Simulation summary

compound	space group	case	functional	remark	result
SiCl4 adsorbed on fluorinated bixbyite Y2O3(111), with 3.1 bridging F per nm²	-	coverage 0.52 per nm², reacted: split into SiCl3 (on O and Y) and Cl (on Y), 1 Si-Cl bond opened	r2SCAN+rVV10	not checked against measurements; other products may be lower	E_ads for reactive adsorption from the gas phase (negative if exothermic) -3.27 eV
unsupported slab model of β-Ga2O3(010) built from 10 cation layers of the C2/m crystal	-	indexed on a 12.2 × 3.0 × 5.8 Å cell, with 4 H2O taken up on each face per 69 Å² cell	r2SCAN+rVV10	not checked against measurements	average bond length d_avg of surface O coordinated to 3 metal atoms 1.90 Å; mean Bader charge q_B of μ_3-O at the surface -1.29 e; mean d(M–OH) for surface OH bonded to 1 cation 1.84 Å; mean Bader charge of surface μ_1-OH -0.65 e; average bond length d_avg between surface OH and its 2 coordinating cations 1.92 Å; average Bader charge on surface OH groups coordinated to 2 metal atoms -0.65 e
gaseous RuCp	-	name: (cyclopentadienyl)ruthenium	CCSD(T)//ωB97X-D3(BJ)	not checked against measurements	adiabatic ionisation potential (AIP) 5.65 eV; vertical EA 0.59 eV
monolayer MoS2, after adsorbing 2.9 H per nm²	-	reaction H(g) → H(surface), 1.40 nm² cell	r2SCAN+rVV10	not checked against measurements	cumulative average reaction energy up to this coverage, starting from zero -0.84 eV
4H-SiC(0001), with one H on each top Si atom, after replacing 9.2 H per nm² by F	-	removal of one surface atom as CF4(g), 0.98 nm² cell	r2SCAN+rVV10	not checked against measurements; a rebuilt layer, which a real surface needn't reach; an upper bound; on the hexagonally stacked one of this polytype's two terraces	minimum removal energy over the sites sampled, any ligands coming from the surface 15.41 eV
wurtzite AlN doped with 16.7% La on the cation sites	-	(0001) film at -2% biaxial strain, one quasi-random Al40La8N48 cell	r2SCAN+rVV10	this method missed its lab check	high-frequency dielectric constant perpendicular to the c axis 5.13; ion-clamped dielectric constant parallel to c 5.30
gas-phase dissociative ionization e⁻ + CH2=C=O → CHCO + H⁺ + 2 e⁻	-	parent molecule: ketene	ωB97M-V//ωB97X-D3(BJ)	-	0 K thermochemical threshold energy 17.96 eV
AlMo3	Pm-3n, #223	random distribution of interstitial oxygen, 6.2 per 100 lattice sites	DFT-PBEsol	-	density of states at the Fermi level 0.50 states/(eV atom)